{"formula": "diamond cubic silicon", "case": "Ta interstitial defect, charge +2, spin 3/2, about Td symmetry, nucleus: Si with 4 Si at 2.35 to 2.36 Å, 9.73 Å from the atom with the most spin, mean of 12 alike", "xc": "PBEsol on HSE06 geometries", "remark": "sensitive to the k-mesh", "net spin on the atom (in its Voronoi cell) [electrons]": 0.007}
{"formula": "β-silicon nitride", "sg": "P63/m", "case": "substitutional Mn on the Si site, charge +1, spin 1, about Cs symmetry, nucleus: Si with 4 N at 1.72 to 1.78 Å, 3.02 Å from the atom with the most spin", "xc": "DD-PBE0 on HSE06 geometries", "net spin on the atom (in its Voronoi cell) [electrons]": 0.006}
{"formula": "low quartz (silicon dioxide)", "case": "defect pair of substitutional As on the Si site and substitutional C on the Si site, charge 0, spin 1/2, about C1 symmetry, nucleus: Si with 4 O at 1.61 to 1.62 Å, 3.18 Å from the atom with the most spin", "xc": "HSE06", "remark": "this charge is never the stable one", "net spin on the atom (in its Voronoi cell) [electrons]": 0.006, "net p spin on the atom (in its PAW sphere) [electrons]": 0.002, "net d spin on the atom (in its PAW sphere) [electrons]": 0.003}
{"formula": "HfSiO4", "sg": "I41/amd", "case": "vacancy of O next to interstitial H, charge -2, spin 1/2, about C1 symmetry, nucleus: Si with 4 O at 1.58 to 1.64 Å, 3.23 Å from the atom with the most spin", "xc": "DD-PBE0 on HSE06 geometries", "net spin on the atom (in its Voronoi cell) [electrons]": 0.005}
{"formula": "4H-SiC", "sg": "P63mc", "case": "Mg on Si's site next to a vacancy of C, 4H polytype, charge +1, spin 1/2, on the hexagonal site of Si and the quasi-cubic site of C, about C1 symmetry, nucleus: Si with 4 C at 1.85 to 1.89 Å, 1.85 Å from the atom with the most spin, mean of 2 alike", "xc": "PBEsol on HSE06 geometries", "net spin on the atom (in its Voronoi cell) [electrons]": 0.010}
{"formula": "zinc-blende SiGe", "sg": "F-43m", "case": "interstitial C, an ordered alloy, charge -1, spin 1/2, about Cs symmetry, nucleus: Ge with 4 Si at 2.37 to 2.40 Å, 3.72 Å from the atom with the most spin, mean of 2 alike", "xc": "DD-PBE0 on HSE06 geometries", "net spin on the atom (in its Voronoi cell) [electrons]": 0.027}
{"formula": "monoclinic HfO2", "sg": "P21/c", "case": "La on Hf's site next to a vacancy of O, charge 0, spin 1/2, on the O site with 3 Hf at a mean 2.08 Å, about C1 symmetry, nucleus: Hf with 6 O at 2.01 to 2.24 Å, 3.57 Å from the atom with the most spin", "xc": "r2SCAN on HSE06 geometries", "net spin on the atom (in its Voronoi cell) [electrons]": 0.229}
{"formula": "bixbyite indium(III) oxide", "case": "defect pair of substitutional N on the O site and substitutional Si on the In site, charge +3, spin 1/2, on the In site with 6 O at a mean 2.19 Å, about C1 symmetry, nucleus: In with 5 O at 2.09 to 2.31 Å, 3.56 Å from the atom with the most spin", "xc": "PBEsol on HSE06 geometries", "net spin on the atom (in its Voronoi cell) [electrons]": -0.001}